Computed values

Task: estimate the r²SCAN+rVV10 result for PaKSe₃ [Pm3̄m].
Answer: ρ_calc 5.17 g/cm^3, signed distance to the hull of all other phases (positive above) 34 meV per atom and cohesive energy 4.72 eV per atom

Q: What does DFT (PBE) give for TiTaOs2 [Pmma]?
A: The volume is 15.5 A^3/atom.